Simulation summary

| crystal | case | functional | remark | result |
|---|---|---|---|---|
| monoclinic Hf0.5Zr0.5O2, space group P21/c, with Ti substituted on 6.25% of the cation sublattice | coherent with the (111) plane of the polar phase at 0% biaxial strain, in its own most stable orientation, one SQS supercell (Hf15Zr15Ti2O64) | r2SCAN+rVV10 | the monoclinic phase is strongly distorted | volume per cation site 34.98 Å3; mean biaxial stress (tension positive) 2.8 GPa |
| polar orthorhombic (Pca21) Hf0.5Zr0.5O2 with Ce on 12.5% of the cation sites | stress-free, one quasi-random Hf14Zr14Ce4O64 cell, uniform polarization reversal with oxygen crossing the cation planes, through Pbcm | r2SCAN+rVV10 | - | transition-state volume per cation 33.69 Å3; calculated Eg (at the transition state) 2.28 eV |
| scandium-doped wurtzite AlN (33.3% of cation sites) | (0001) layer under equibiaxial strain of -3%, one Al32Sc16N48 special quasi-random cell, domain-wall-free polarity inversion through the h-BN-like layered structure | r2SCAN+rVV10 | - | transition-state volume per cation 20.16 Å3; c/a ratio at the saddle point 1.470; calculated Eg (at the transition state) 1.88 eV |
| Ga-doped zinc-blende Al0.83Sc0.17N (16.7% of cations replaced) | zero external stress, random alloy modelled by one Al32Sc8Ga8N48 SQS | r2SCAN+rVV10 | - | volume per cation site 22.31 Å3 |
| wurtzite-type AlN with beryllium substituted on 25% and germanium on 25% of the cation sites | zero external stress, random alloy modelled by one Al24Be12Ge12N48 SQS | r2SCAN+rVV10 | - | volume per cation site 19.72 Å3; c/a axial ratio 1.616; average internal structural parameter u 0.3784 |
| zinc blende AlN co-doped with 4.17% Mg and 2.08% V on the cation sites | zero external stress, random alloy modelled by one Al45Mg2VN48 SQS | r2SCAN+rVV10 | - | volume per cation site 21.02 Å3 |
| ZrO2 (polar orthorhombic Pca2₁) doped with Ba on 3.12% of the cation sublattice and charge-balanced by vacancies on 1.56% of O sites | (001) film, +2% biaxial strain, Zr31BaO63 SQS cell, homogeneous polarization switching via the tetragonal phase | r2SCAN+rVV10 | the tetragonal structure is no minimum here, so the path may pass by others | transition-state volume per cation 35.40 Å3; calculated Eg (at the transition state) 4.08 eV |
| tetragonal ZrO2:Ga,Nb (P42/nmc, 6.25% Ga and 6.25% Nb relative to all cations) | zero external stress, random alloy modelled by one Zr28Ga2Nb2O64 SQS | r2SCAN+rVV10 | - | volume per cation site 33.49 Å3 |
| polar Pca2₁ HfO2 with cation-site Y and anion-site F fractions of 6.25% and 3.12% respectively | fully relaxed, one Hf30Y2O62F2 SQS, uniform switching through the tetragonal P4_2/nmc structure | r2SCAN+rVV10 | the tetragonal structure is distorted | transition-state volume per cation 33.59 Å3; calculated Eg (at the transition state) 5.13 eV |
| antipolar orthorhombic Pbca HfO2 with a cerium cation fraction of 6.25% | zero external stress, random alloy modelled by one Hf30Ce2O64 SQS | r2SCAN+rVV10 | - | volume per cation site 33.38 Å3 |
| w-ZnO with 50% Mg on the cation sublattice, ordered as complete columns parallel to c | zero stress, Zn24Mg24O48 supercell, lowest-energy unconstrained polarization switching path found for 48 formula units | r2SCAN+rVV10 | - | transition-state volume per cation 22.71 Å3; c/a ratio at the saddle point 1.361; calculated Eg (at the transition state) 2.47 eV |
| polar orthorhombic (Pca21) ZrO2 with Si on 6.25% of the cation sites | clamped to the polar phase's (001) plane at -2% biaxial strain, in its own lowest orientation, one quasi-random Zr30Si2O64 cell | r2SCAN+rVV10 | - | volume per cation site 32.91 Å3; mean biaxial stress (tension positive) -7.3 GPa |
| HfO2:Sr (6.25 cat%) in the monoclinic P21/c phase with compensating V_O on 3.12% of sites | coherent with the (001) plane of the polar phase at +2% biaxial strain, in its own most stable orientation, one SQS supercell (Hf30Sr2O62) | r2SCAN+rVV10 | - | volume per cation site 34.99 Å3; mean biaxial stress (tension positive) -0.7 GPa |
| wurtzite-type GaN with magnesium substituted on 25% and niobium on 12.5% of the cation sites | zero external stress, random alloy modelled by one Ga30Mg12Nb6N48 SQS | r2SCAN+rVV10 | - | volume per cation site 24.01 Å3; c/a axial ratio 1.600; average internal structural parameter u 0.3811 |
| wurtzite GaN with B on 16.7% of the cation sites | (0001) film at 0% biaxial strain, one quasi-random Ga40B8N48 cell | r2SCAN+rVV10 | - | volume per cation site 20.57 Å3; c/a axial ratio 1.641; average internal structural parameter u 0.3784; mean biaxial stress (tension positive) 0.0 GPa |
| antipolar orthorhombic (Pbca) ZrO2 with Ti on 6.25% of the cation sites | clamped to the polar phase's (001) plane at +3% biaxial strain, in its own lowest orientation, one quasi-random Zr30Ti2O64 cell | r2SCAN+rVV10 | - | volume per cation site 34.38 Å3; mean biaxial stress (tension positive) 11.0 GPa |
| Pca2₁ HfO2 | epitaxially strained to the (011) plane of the polar phase at -2% biaxial strain, in its own lowest-energy orientation | r2SCAN+rVV10 | - | volume per cation site 32.37 Å3; mean biaxial stress (tension positive) -8.4 GPa |
| Lu-doped zinc-blende Ga0.75Sc0.25N (16.7% of cations replaced) | zero external stress, random alloy modelled by one Ga28Sc12Lu8N48 SQS | r2SCAN+rVV10 | - | volume per cation site 25.67 Å3 |
| wurtzite-type AlN with zinc substituted on 16.7% and titanium on 16.7% of the cation sites | (0001)-oriented film at +3% biaxial strain, single Al32Zn8Ti8N48 special quasirandom structure | r2SCAN+rVV10 | - | volume per cation site 22.49 Å3; c/a axial ratio 1.501; average internal structural parameter u 0.3955; mean biaxial stress (tension positive) 10.1 GPa |
| ZrO2 (polar orthorhombic Pca2₁) doped with Cr on 6.25% of the cation sublattice and charge-balanced by vacancies on 1.56% of O sites | zero external stress, random alloy modelled by one Zr30Cr2O63 SQS | r2SCAN+rVV10 | - | volume per cation site 33.66 Å3; average anion off-centring along the polar direction, relative to the fluorite sites 0.261 Å; net cell spin moment with initial moments aligned parallel 6 μ_B |
| HfO2 (polar orthorhombic Pca2₁) doped with Ba on 3.12% of the cation sublattice and charge-balanced by vacancies on 1.56% of O sites | (001) film, 0% biaxial strain, Hf31BaO63 SQS cell, homogeneous polarization switching via the tetragonal phase | r2SCAN+rVV10 | the tetragonal structure is distorted | transition-state volume per cation 33.59 Å3; calculated Eg (at the transition state) 4.87 eV |
| t-Hf0.5Zr0.5O2 (space group P42/nmc) co-doped with 3.12% Y and 3.12% Sc on cation sites plus 1.56% compensating V_O per O site | zero external stress, random alloy modelled by one Hf15Zr15YScO63 SQS | r2SCAN+rVV10 | - | volume per cation site 33.27 Å3 |
| wurtzite-type AlN with magnesium substituted on 8.33% and silicon on 8.33% of the cation sites | (0001)-oriented film at -1% biaxial strain, single Al40Mg4Si4N48 special quasirandom structure | r2SCAN+rVV10 | - | volume per cation site 20.56 Å3; c/a axial ratio 1.628; average internal structural parameter u 0.3789; mean biaxial stress (tension positive) -4.9 GPa |
| Ge-substituted Pca2₁ ZrO2, 6.25% of cation sites | (111) layer under equibiaxial strain of +2%, one Zr30Ge2O64 special quasi-random cell, domain-wall-free switching with interchange of spacer and polar sublayers | r2SCAN+rVV10 | the polar phase is strongly distorted | transition-state volume per cation 34.35 Å3; calculated Eg (at the transition state) 4.52 eV |
| HfO2 (polar orthorhombic Pca2₁) doped with Sr on 3.12% of the cation sublattice and charge-balanced by vacancies on 1.56% of O sites | (111) layer under equibiaxial strain of -2%, one Hf31SrO63 special quasi-random cell, domain-wall-free switching with interchange of spacer and polar sublayers | r2SCAN+rVV10 | - | transition-state volume per cation 33.33 Å3; calculated Eg (at the transition state) 4.37 eV |
| tetragonal (P42/nmc) ZrO2 with N on 3.12% of the anion sites and compensating vacancies on 1.56% of the O sites | clamped to the polar phase's (001) plane at -2% biaxial strain, in its own lowest orientation, Zr32O61N2 cell | r2SCAN+rVV10 | - | volume per cation site 33.30 Å3; mean biaxial stress (tension positive) -2.9 GPa |
| tetragonal (P42/nmc) phase of Hf0.5Zr0.5O2 with cation-site La on 3.12% of cation sites and anion-site F on 1.56% of anion sites | zero external stress, random alloy modelled by one Zr16Hf15LaO63F SQS | r2SCAN+rVV10 | - | volume per cation site 33.73 Å3 |
| zinc blende GaN co-doped with 25% Mg and 25% Si on the cation sites | zero external stress, random alloy modelled by one Ga24Mg12Si12N48 SQS | r2SCAN+rVV10 | - | volume per cation site 22.00 Å3 |
| La-substituted polar orthorhombic ZrO2 with La on 6.25% of cation sites, having compensating vacancies on 1.56% and uncompensated vacancies on 1.56% of its O sites | fully relaxed, one Zr30La2O62 SQS, uniform switching through the tetragonal P4_2/nmc structure | r2SCAN+rVV10 | an electronic state is unsure | transition-state volume per cation 34.61 Å3; calculated Eg (at the transition state) 0.73 eV |
| boron-doped wurtzite AlN (8.33% of cation sites) with dopants only in alternate basal planes | relaxed lattice, Al44B4N48 simulation cell | r2SCAN+rVV10 | - | volume per cation site 19.92 Å3; c/a axial ratio 1.601; average internal structural parameter u 0.3813 |
| Ce-substituted Pca2₁ ZrO2, 6.25% of cation sites | (001)-oriented film at +2% biaxial strain, single Zr30Ce2O64 special quasirandom structure | r2SCAN+rVV10 | - | volume per cation site 35.34 Å3; average anion off-centring along the polar direction, relative to the fluorite sites 0.254 Å; mean biaxial stress (tension positive) 7.7 GPa |
| polar orthorhombic (Pca21) ZrO2 with Yb on 18.8% of the cation sites and compensating vacancies on 4.69% of the O sites | stress-free, one quasi-random Zr26Yb6O61 cell | r2SCAN+rVV10 | the polar phase is strongly distorted | volume per cation site 34.40 Å3; average anion off-centring along the polar direction, relative to the fluorite sites 0.170 Å |